DFT results

| Formula | Symmetry | Case | Functional | Remark | Result | measured |
|---|---|---|---|---|---|---|
| Ti6TaAlC4 | P-6m2 | neutral Ti-on-Ta antisite, 48-atom cell, from the pure elements | PBEsol | - | E<sub>f</sub> -0.1 eV | - |
| trigonal Rb<sub>2</sub>KTa<sub>3</sub>O<sub>9</sub> | P3m1, #156 | - | HSE06 | - | effective mass of electrons 0.52 m_0 | - |
| trigonal K<sub>2</sub>CuIrH<sub>6</sub>(11-20) surface | P-3m1, #164 | d<sub>slab</sub> = 8.4 Å | HSE06 | - | electron affinity χ 1.9 eV | - |
| monoclinic Mn<sub>2</sub>TiS<sub>4</sub> | C2/m, #12 | - | optB86b-vdW | - | D(E) averaged from about 0.2 eV below to about 0.2 eV above E<sub>F</sub> 0.654 states/eV per atom; spin polarization near E<sub>F</sub> -8.30 %; maximum site-projected spin moment 2.368 Bohr magnetons | - |
| tetragonal YBiSe | P4/nmm, #129 | - | TASK | doubtful | D(E) averaged from about 0.2 eV below to about 0.2 eV above E<sub>F</sub> 0.010 states/eV per atom | - |
| tetragonal Ir<sub>2</sub>CoZn(1 0 0) surface | I-4m2, #119 | d<sub>slab</sub> = 7.4 Å | PBEsol | doubtful | D(E) averaged from about 0.2 eV below to about 0.2 eV above E<sub>F</sub> 1.200 states/eV per atom; spin polarization near E<sub>F</sub> -5.44 %; maximum site-projected spin moment 1.438 Bohr magnetons | - |
| tetragonal Mg<sub>4</sub>HfAg<sub>5</sub>(1 0 1) surface | P4/mmm, #123 | d<sub>slab</sub> = 12.5 Å | HISS | doubtful: it includes the strain energy of another functional's geometry | specific surface energy 1.2 J m⁻² | - |
| orthorhombic TiSi(0 1 0) surface | Cmmm, #65 | d<sub>slab</sub> = 12.4 Å | r²SCAN+rVV10 | - | calculated E<sub>gap</sub> 0.0 eV | bulk TiSi (Pnma): band gap = 0 eV (metallic, no gap) |
| orthorhombic GdRu<sub>2</sub>B<sub>2</sub>(0 1 0) surface | Fddd, #70 | d<sub>slab</sub> = 8.9 Å | r2SCAN | - | D(E) averaged from about 0.2 eV below to about 0.2 eV above E<sub>F</sub> 0.515 states/eV per atom; spin polarization near E<sub>F</sub> 9.45 %; maximum site-projected spin moment 6.826 Bohr magnetons | - |
| Cs2MoOCl5 | I4mm | S substituting for O, 1 in 4 | RS-DDH | - | calculated maximum gap around the Fermi energy 3.683 eV; calculated energy separation between the highest filled and lowest empty states 3.683 eV; total spin magnetic moment of the cell 4 Bohr magnetons; maximum site-projected spin moment 0.869 Bohr magnetons | - |
| hexagonal ScAuSi(11-20) surface | P-6m2, #187 | d<sub>slab</sub> = 8.4 Å | r2SCAN | - | average nearest-neighbour interatomic distance 2.589 Å; film thickness measured between the outermost atomic centers 6.441 Å; smallest interatomic separation 2.467 Å | - |
| tetragonal Pd<sub>3</sub>Au<sub>4</sub>Bi | I4/mmm, #139 | neutral bismuth-site vacancy, supercell size: 32 atoms | HSE06 | - | D(E) averaged from about 0.4 eV below to about 0.4 eV above E<sub>F</sub> 0.337 states/eV per atom | - |
| Ca4Sn2N | I41/amd | (001) surface, 7.2 Å film | HSEsol | doubtful | D(E) averaged from about 0.2 eV below to about 0.2 eV above E<sub>F</sub> 0.550 states/eV per atom | - |
| monoclinic Ca<sub>3</sub>Mg<sub>7</sub>Zn<sub>4</sub> | C2/m, #12 | cadmium substitutional on magnesium (3-fold site), sublattice concentration 1/21 | r2SCAN | - | cell parameter a 16.76 Å; lattice parameter b 4.454 Å; cell parameter along the c axis 10.65 Å; avg. dopant–NN distance (3 neighbors) 2.792 Å; volumetric strain based on volume per atom -0.422 % | - |
| monoclinic ZnSnAsSb | Cc, #9 | indium substitutional on tin, sublattice concentration 1/8 | HSE06 | - | substitution energy 0.2 eV | - |
| tetragonal HfMoN(1 0 1) surface | P4/nmm, #129 | d<sub>slab</sub> = 8.8 Å | optB88-vdW | doubtful: it includes the strain energy of another functional's geometry | specific surface energy 3.5 J m⁻² | - |